DFT results

| crystal | system | functional | remark | result |
|---|---|---|---|---|
| monoclinic (P21/c) Hf0.5Zr0.5O2 with Nb on 6.25% of the cation sites and N on 3.12% of the anion sites | stress-free, one quasi-random Hf15Zr15Nb2O62N2 cell | LDA | - | mean static permittivity (at fixed strain) 19.2; lowest principal static permittivity (at fixed strain) 15.6; middle principal static permittivity (at fixed strain) 20.1; highest principal static permittivity (at fixed strain) 21.8 |
| polar orthorhombic Hf0.5Zr0.5O2 (space group 29) with a cation-site Ti fraction of 3.12% | cell and ions relaxed to zero stress, single Zr16Hf15TiO64 SQS cell | PBEsol | - | mean static permittivity (at fixed strain) 25.5; static permittivity along the long axis a (at fixed strain) 22.3; static permittivity along b (at fixed strain) 28.2; static permittivity along the polar axis c (at fixed strain) 26.0 |
| Hf0.5Zr0.5O2 in the tetragonal P42/nmc structure with Sc replacing 6.25% of the cations, charge-balanced by vacancies on 1.56% of the O sites | in-plane lattice fixed to the polar phase's (001) plane at -1% biaxial strain, most stable orientation of this phase, one Hf15Zr15Sc2O63 special quasirandom structure | r²SCAN | the same calculation in r2SCAN+rVV10 missed its lab check | mean static permittivity (at fixed strain) 56.0; static permittivity normal to the film (at fixed strain, with its fourfold axis in the film's plane) 75.8; lowest principal static permittivity (at fixed strain) 18.8; middle principal static permittivity (at fixed strain) 72.0; highest principal static permittivity (at fixed strain) 77.2 |
| m-HfO2 (space group P21/c) with substitutional Ta at 3.12% of cation sites and N at 1.56% of anion sites | cell and ions relaxed to zero stress, single Hf31TaO63N SQS cell | PBEsol | - | mean static permittivity (at fixed strain) 18.6; lowest principal static permittivity (at fixed strain) 15.1; middle principal static permittivity (at fixed strain) 19.4; highest principal static permittivity (at fixed strain) 21.2 |
| rutile TiO2 supercell (8 formula units) with 2 In substituting for Ti and 2 Cl for O | lowest arrangement found, stress-free, space group Imma, the ideal rutile cell's axes a ≤ b, single domain at 0 K and fixed strain | r²SCAN+rVV10 with PBEsol's Born charges and ε∞ | this method missed its lab check; undoped rutile TiO2 comes out much too soft | mean static permittivity 102; static permittivity along a 137; static permittivity along b 137; static permittivity along c 33.3 |
| HfO2 in the tetragonal P42/nmc structure with Sr replacing 3.12% of the cations, charge-balanced by vacancies on 1.56% of the O sites | in-plane lattice fixed to the polar phase's (001) plane at -2% biaxial strain, most stable orientation of this phase, one Hf31SrO63 special quasirandom structure | r²SCAN | the same calculation in r2SCAN+rVV10 missed its lab check; the tetragonal cell is distorted, and is tetragonal only on average; linear only in small fields | mean static permittivity (at fixed strain) 28.5; static permittivity normal to the film (at fixed strain, with its fourfold axis in the film's plane) 34.8; lowest principal static permittivity (at fixed strain) 22.3; middle principal static permittivity (at fixed strain) 25.7; highest principal static permittivity (at fixed strain) 37.6 |
| Mn-doped monoclinic ZrO2 (P21/c) with Mn on 3.12% of cation sites and charge-compensating vacancies on 1.56% of O sites | cell and ions relaxed to zero stress, single Zr31MnO63 SQS cell | LDA | - | mean static permittivity (at fixed strain) 19.3; lowest principal static permittivity (at fixed strain) 16.1; middle principal static permittivity (at fixed strain) 20.1; highest principal static permittivity (at fixed strain) 21.6 |
| HfO2 in the tetragonal P42/nmc structure with Pb replacing 3.12% of the cations, charge-balanced by vacancies on 1.56% of the O sites | cell and ions relaxed to zero stress, single Hf31PbO63 SQS cell | r²SCAN | the same calculation in r2SCAN+rVV10 missed its lab check; the tetragonal cell is distorted, and is tetragonal only on average | mean static permittivity (at fixed strain) 30.1; lowest principal static permittivity (at fixed strain) 22.8; middle principal static permittivity (at fixed strain) 33.6; highest principal static permittivity (at fixed strain) 33.8 |
| Ti-doped monoclinic HfO2 (P21/c) with 6.25% of cation sites substituted | in-plane lattice fixed to the polar phase's (111) plane at -1% biaxial strain, most stable orientation of this phase, one Hf30Ti2O64 special quasirandom structure | LDA | not checked against measurements; the monoclinic phase is strongly distorted | mean static permittivity (at fixed strain) 22.3; static permittivity normal to the film (at fixed strain, with its long axis at about 55° to the film's normal, its twofold axis at about 55° to the film's normal and the normal within its acute angle) 20.5; mean optical permittivity 5.09; lowest principal static permittivity (at fixed strain) 15.6; middle principal static permittivity (at fixed strain) 21.6; highest principal static permittivity (at fixed strain) 29.6 |
| Sn-doped monoclinic ZrO2 (P21/c) with 12.5% of cation sites substituted | cell and ions relaxed to zero stress, single Zr28Sn4O64 SQS cell | HSE06 | - | mean static permittivity (at fixed strain) 19.5; lowest principal static permittivity (at fixed strain) 15.9; middle principal static permittivity (at fixed strain) 20.0; highest principal static permittivity (at fixed strain) 22.8 |
| polar o-Hf0.5Zr0.5O2 co-doped with cation-site Sc (6.25%) and anion-site F (3.12%) | cell and ions relaxed to zero stress, single Hf15Zr15Sc2O62F2 SQS cell | LDA | - | mean static permittivity (at fixed strain) 22.1; static permittivity along the long axis a (at fixed strain) 19.7; static permittivity along b (at fixed strain) 23.8; static permittivity along the polar axis c (at fixed strain) 22.9 |
| monoclinic (P21/c) HfO2 with La on 6.25% of the cation sites, Gd on 6.25% of the cation sites and compensating vacancies on 3.12% of the O sites | stress-free, one quasi-random Hf28La2Gd2O62 cell | PBEsol | - | mean static permittivity (at fixed strain) 19.6; lowest principal static permittivity (at fixed strain) 16.7; middle principal static permittivity (at fixed strain) 20.4; highest principal static permittivity (at fixed strain) 21.6 |
| Zr-alloyed CaTiO3 perovskite with 7 Zr on the Ti sublattice per 8 formula units | monodomain at 0 K and constant strain, one unstressed quasi-random configuration, SG P-1, pseudocubic lattice parameters a ≤ b ≤ c | LDA | the same calculation in r2SCAN+rVV10 missed its lab check; r2SCAN+rVV10 overestimates undoped CaTiO3's permittivity | mean static permittivity 52.9; static permittivity along a 75.6; static permittivity along b 41.5; static permittivity along c 41.6 |
| Zr-alloyed SrTiO3 perovskite with 1 Zr on the Ti sublattice per 4 formula units | (111) film clamped to the lattice of SrRuO3, space group P1, pseudocubic axes a ≤ b ≤ c, single domain at 0 K and fixed strain | r²SCAN+rVV10 with PBEsol's Born charges and ε∞ | this method missed its lab check; a very soft mode makes the permittivity uncertain normal to the film; functionals disagree over twofold along one direction; for one orientation of the dopants; the cell is polar, so this may be a frozen ferroelectric's response; omits the quantum motion that keeps real SrTiO3 non-polar | mean static permittivity 265; static permittivity normal to the film 330; static permittivity along a 459; static permittivity along b 283; static permittivity along c 52.1 |
| polar orthorhombic HfO2 (space group 29) with a cation-site Ce fraction of 6.25% | (001) growth plane, -1% biaxial strain, disorder represented by a single quasi-random Hf30Ce2O64 supercell | r²SCAN | not checked against measurements | mean static permittivity (at fixed strain) 21.9; static permittivity normal to the film (at fixed strain) 23.0; mean optical permittivity 4.86; static permittivity along the long axis a (at fixed strain) 19.5; static permittivity along b (at fixed strain) 23.4; static permittivity along the polar axis c (at fixed strain) 23.0 |
| polar Pca2₁ phase of HfO2 with 3.12 cat.% Lu and 3.12 cat.% Ta | cell and ions relaxed to zero stress, single Hf30LuTaO64 SQS cell | LDA | - | mean static permittivity (at fixed strain) 21.3; static permittivity along the long axis a (at fixed strain) 19.2; static permittivity along b (at fixed strain) 23.7; static permittivity along the polar axis c (at fixed strain) 21.0 |
| ZrO2 with the monoclinic P21/c crystal structure | fully relaxed cell | PBEsol | - | mean static permittivity (at fixed strain) 20.6; lowest principal static permittivity (at fixed strain) 16.9; middle principal static permittivity (at fixed strain) 21.5; highest principal static permittivity (at fixed strain) 23.5 |
| monoclinic (P21/c) HfO2 with Al on 6.25% of the cation sites, Si on 3.12% of the cation sites and compensating vacancies on 1.56% of the O sites | stress-free, one quasi-random Hf29Al2SiO63 cell | LDA | - | mean static permittivity (at fixed strain) 17.0; lowest principal static permittivity (at fixed strain) 14.5; middle principal static permittivity (at fixed strain) 17.3; highest principal static permittivity (at fixed strain) 19.3 |
| polar o-Hf0.75Zr0.25O2 with 12.5% of the cations replaced by Al and 3.12% of the O sites left vacant as compensation | cell and ions relaxed to zero stress, single Hf21Zr7Al4O62 SQS cell | r²SCAN | - | mean static permittivity (at fixed strain) 25.7; static permittivity along the long axis a (at fixed strain) 19.6; static permittivity along b (at fixed strain) 25.7; static permittivity along the polar axis c (at fixed strain) 31.8 |
| polar Pca2₁ phase of HfO2 with 3.12 cat.% In and 3.12 cat.% Ta | cell and ions relaxed to zero stress, single Hf30InTaO64 SQS cell | r²SCAN | - | mean static permittivity (at fixed strain) 21.9; static permittivity along the long axis a (at fixed strain) 19.4; static permittivity along b (at fixed strain) 24.0; static permittivity along the polar axis c (at fixed strain) 22.3 |
| Y-doped monoclinic HfO2 (P21/c) with Y on 6.25% of cation sites and charge-compensating vacancies on 1.56% of O sites | in-plane lattice fixed to the polar phase's (001) plane at +1% biaxial strain, most stable orientation of this phase, one Hf30Y2O63 special quasirandom structure | LDA | not checked against measurements | mean static permittivity (at fixed strain) 17.8; static permittivity normal to the film (at fixed strain, with its long axis along the film's normal and its twofold axis in the film's plane) 14.8; mean optical permittivity 4.93; lowest principal static permittivity (at fixed strain) 14.6; middle principal static permittivity (at fixed strain) 19.1; highest principal static permittivity (at fixed strain) 19.7 |
| Ce-doped monoclinic Hf0.5Zr0.5O2 (P21/c) with 6.25% of cation sites substituted | in-plane lattice fixed to the polar phase's (001) plane at -2% biaxial strain, most stable orientation of this phase, one Hf15Zr15Ce2O64 special quasirandom structure | PBEsol | not checked against measurements | mean static permittivity (at fixed strain) 19.4; static permittivity normal to the film (at fixed strain, with its long axis along the film's normal and its twofold axis in the film's plane) 16.6; mean optical permittivity 5.31; lowest principal static permittivity (at fixed strain) 16.4; middle principal static permittivity (at fixed strain) 20.2; highest principal static permittivity (at fixed strain) 21.5 |
| polar o-HfO2 with 12.5% of the cations replaced by Bi and 3.12% of the O sites left vacant as compensation | cell and ions relaxed to zero stress, single Hf28Bi4O62 SQS cell | r²SCAN | - | mean static permittivity (at fixed strain) 24.7; static permittivity along the long axis a (at fixed strain) 21.9; static permittivity along b (at fixed strain) 25.6; static permittivity along the polar axis c (at fixed strain) 26.8 |
| tetragonal (P42/nmc) HfO2 co-doped with 9.38 at.% Y and 9.38 at.% P (cation basis) | cell and ions relaxed to zero stress, single Hf26Y3P3O64 SQS cell | HSE06 | the same calculation in r2SCAN+rVV10 missed its lab check; the tetragonal cell is distorted, and is tetragonal only on average; the cell is held, and may deform if free | mean static permittivity (at fixed strain) 31.1; lowest principal static permittivity (at fixed strain) 24.1; middle principal static permittivity (at fixed strain) 28.8; highest principal static permittivity (at fixed strain) 40.4 |
| polar orthorhombic ZrO2 (space group 29) with a cation-site Ce fraction of 6.25% | (001) growth plane, 0% biaxial strain, disorder represented by a single quasi-random Zr30Ce2O64 supercell | r²SCAN+rVV10 | not checked against measurements | mean static permittivity (at fixed strain) 26.3; static permittivity normal to the film (at fixed strain) 28.8; mean optical permittivity 5.19; static permittivity along the long axis a (at fixed strain) 22.3; static permittivity along b (at fixed strain) 27.9; static permittivity along the polar axis c (at fixed strain) 28.8 |
| tetragonal (P42/nmc) Hf0.5Zr0.5O2 co-doped with 12.5 at.% La and 12.5 at.% Nb (cation basis) | cell and ions relaxed to zero stress, single Hf12Zr12La4Nb4O64 SQS cell | r²SCAN+rVV10 | this method missed its lab check; the tetragonal cell is distorted, and is tetragonal only on average | mean static permittivity (at fixed strain) 38.9; lowest principal static permittivity (at fixed strain) 24.4; middle principal static permittivity (at fixed strain) 42.5; highest principal static permittivity (at fixed strain) 49.8 |
| Hf0.5Zr0.5O2 in the tetragonal P42/nmc structure with Ga replacing 12.5% of the cations, charge-balanced by vacancies on 3.12% of the O sites | cell and ions relaxed to zero stress, single Hf14Zr14Ga4O62 SQS cell | r²SCAN+rVV10 | this method missed its lab check; the tetragonal cell is distorted, and is tetragonal only on average | mean static permittivity (at fixed strain) 29.8; lowest principal static permittivity (at fixed strain) 23.7; middle principal static permittivity (at fixed strain) 28.5; highest principal static permittivity (at fixed strain) 37.2 |
| polar orthorhombic (Pca21) HfO2 with Lu on 6.25% of the cation sites and Nb on 6.25% of the cation sites | stress-free, one quasi-random Hf28Lu2Nb2O64 cell | r²SCAN+rVV10 | - | mean static permittivity (at fixed strain) 21.9; static permittivity along the long axis a (at fixed strain) 19.6; static permittivity along b (at fixed strain) 23.9; static permittivity along the polar axis c (at fixed strain) 22.2 |
| Mg-substituted rutile TiO2 (12-f.u. supercell, 1 Mg_Ti, 1 oxygen vacancy) | lowest arrangement found, stress-free, space group Pm, the ideal rutile cell's axes a ≤ b, single domain at 0 K and fixed strain | r²SCAN+rVV10 with PBEsol's Born charges and ε∞ | this method missed its lab check; a very soft mode makes the permittivity uncertain along one axis; the cell is polar, so this may be a frozen ferroelectric's response; undoped rutile TiO2 comes out much too soft | mean static permittivity 181; static permittivity along a 108; static permittivity along b 108; static permittivity along c 327 |
| Hf0.5Zr0.5O2 in the tetragonal P42/nmc structure with Ga replacing 12.5% of the cations, charge-balanced by vacancies on 3.12% of the O sites | in-plane lattice fixed to the polar phase's (001) plane at -2% biaxial strain, most stable orientation of this phase, one Hf14Zr14Ga4O62 special quasirandom structure | PBEsol | the same calculation in r2SCAN+rVV10 missed its lab check; the tetragonal cell is distorted, and is tetragonal only on average | mean static permittivity (at fixed strain) 28.4; static permittivity normal to the film (at fixed strain, with its fourfold axis in the film's plane) 31.5; lowest principal static permittivity (at fixed strain) 24.5; middle principal static permittivity (at fixed strain) 27.3; highest principal static permittivity (at fixed strain) 33.3 |
| Cr-doped monoclinic HfO2 (P21/c) with Cr on 18.8% of cation sites and charge-compensating vacancies on 4.69% of O sites | cell and ions relaxed to zero stress, single Hf26Cr6O61 SQS cell | r²SCAN | - | mean static permittivity (at fixed strain) 17.2; lowest principal static permittivity (at fixed strain) 14.9; middle principal static permittivity (at fixed strain) 17.9; highest principal static permittivity (at fixed strain) 18.7 |
| Al-doped ferroelectric HfO2 (Pca21, 6.25% cation substitution, 1.56% of O sites vacant for charge compensation) with dopants filling adjacent (001) cation planes one after another | Hf30Al2O63 cell at its equilibrium lattice parameters | PBEsol | - | mean static permittivity (at fixed strain) 22.4; static permittivity along the long axis a (at fixed strain) 19.9; static permittivity along b (at fixed strain) 24.3; static permittivity along the polar axis c (at fixed strain) 23.1 |